When Ca substituting for Mg in MgLa2Cu4Si3 [P-4m2] (1 in 4) is calculated with DFT (LDA), the mean density of states in a window of roughly ±0.4 eV centred on EF is 0.435 states/eV per atom.